Simulation summary

tetragonal In2SiTe (I-42d), temperature: 300 by r2SCAN+rVV10 -> c-axis lattice thermal conductivity at 300 K from the Boltzmann transport equation with r2SCAN 5.39 W m-1 K-1
orthorhombic Tb2SeS2 (Pnma), temperature: 300 by DFT-r2SCAN -> c-axis lattice thermal conductivity at 300 K from the Boltzmann transport equation with r2SCAN 2.74 W m-1 K-1
triclinic Cu2ZnSiTeSe3 (P1), temperature: 300, grain: 20 by DFT-r2SCAN -> c-axis lattice thermal conductivity at 300 K from the Boltzmann transport equation with r2SCAN 4.69 W m-1 K-1
orthorhombic Mg2CdTe3 (Imm2), temperature: 300 by r2SCAN+rVV10 -> c-axis lattice thermal conductivity at 300 K from the Boltzmann transport equation with r2SCAN 5.11 W m-1 K-1
tetragonal AgGaSnS4 (I-4), temperature: 300 by r2SCAN+rVV10 -> c-axis lattice thermal conductivity at 300 K from the Boltzmann transport equation with r2SCAN 1.48 W m-1 K-1
tetragonal ordered ZnSe0.8S0.2 (I-4), temperature: 300 by DFT-r2SCAN -> c-axis lattice thermal conductivity at 300 K from the Boltzmann transport equation with r2SCAN 15.32 W m-1 K-1
tetragonal ordered ZnTe0.5S0.5 (I-42d), temperature: 300 by DFT-r2SCAN -> c-axis lattice thermal conductivity at 300 K from the Boltzmann transport equation with r2SCAN 14.51 W m-1 K-1
Al2O3 (Pna21), temperature: 300, grain: 20 by DFT-r2SCAN -> c-axis lattice thermal conductivity at 300 K from the Boltzmann transport equation with r2SCAN 6.56 W m-1 K-1 [measured: Al2O3 (α (sapphire), R-3c): thermal conductivity = 35 W/(m K) (single crystal, along c)]
orthorhombic ordered Mg0.5Cd0.5O (Pna21), temperature: 300 by DFT-r2SCAN -> c-axis lattice thermal conductivity at 300 K from the Boltzmann transport equation with r2SCAN 12.00 W m-1 K-1
monoclinic Cu2SiTe3 (Cc) by DFT-r2SCAN -> c-axis lattice thermal conductivity at 300 K from the Boltzmann transport equation with r2SCAN 6.30 W m-1 K-1
monoclinic InAsSe (C2/m), temperature: 300, grain: 20 by r2SCAN+rVV10 -> c-axis lattice thermal conductivity at 300 K from the Boltzmann transport equation with r2SCAN 1.12 W m-1 K-1
tetragonal MgSnP2 (I-42d), temperature: 300 by r2SCAN+rVV10 -> c-axis lattice thermal conductivity at 300 K from the Boltzmann transport equation with r2SCAN 20.40 W m-1 K-1
trigonal ZnAlON (P3m1), temperature: 300 by DFT-r2SCAN -> c-axis lattice thermal conductivity at 300 K from the Boltzmann transport equation with r2SCAN 45.79 W m-1 K-1, lattice thermal conductivity enhancement on isotopic purification at 300 K (r2SCAN) 8.5 %
Mg2NbN3 (P21/c), temperature: 300 by DFT-r2SCAN -> c-axis lattice thermal conductivity at 300 K from the Boltzmann transport equation with r2SCAN 6.89 W m-1 K-1
orthorhombic AgZn2InS4 (Pmn21), temperature: 300 by DFT-r2SCAN -> c-axis lattice thermal conductivity at 300 K from the Boltzmann transport equation with r2SCAN 4.04 W m-1 K-1
monoclinic Ge2Te3 (C2/m), temperature: 300, grain: 20 by r2SCAN+rVV10 -> c-axis lattice thermal conductivity at 300 K from the Boltzmann transport equation with r2SCAN 0.35 W m-1 K-1
Cu2GaAlTe4 (I-4), temperature: 300 by DFT-r2SCAN -> c-axis lattice thermal conductivity at 300 K from the Boltzmann transport equation with r2SCAN 10.85 W m-1 K-1
orthorhombic ZnAlSbTe (Pmn21), temperature: 300 by r2SCAN+rVV10 -> c-axis lattice thermal conductivity at 300 K from the Boltzmann transport equation with r2SCAN 14.79 W m-1 K-1
CdZn4Se4S (R3m), temperature: 300 by DFT-r2SCAN -> c-axis lattice thermal conductivity at 300 K from the Boltzmann transport equation with r2SCAN 7.83 W m-1 K-1
cubic ordered MgTe0.25Se0.75 (P-43m), temperature: 300 by DFT-r2SCAN -> c-axis lattice thermal conductivity at 300 K from the Boltzmann transport equation with r2SCAN 14.84 W m-1 K-1
orthorhombic CuIn3P2S2 (Fmm2), temperature: 300 by DFT-r2SCAN -> c-axis lattice thermal conductivity at 300 K from the Boltzmann transport equation with r2SCAN 8.81 W m-1 K-1
monoclinic Cu2CdSnTe2S2 (C2), temperature: 300 by DFT-r2SCAN -> c-axis lattice thermal conductivity at 300 K from the Boltzmann transport equation with r2SCAN 4.16 W m-1 K-1
tetragonal Cd2SiS4 (I-42m) by DFT-r2SCAN -> c-axis lattice thermal conductivity at 300 K from the Boltzmann transport equation with r2SCAN 5.42 W m-1 K-1
AgZn2InTe4 (I-4), temperature: 300 by DFT-r2SCAN -> c-axis lattice thermal conductivity at 300 K from the Boltzmann transport equation with r2SCAN 3.77 W m-1 K-1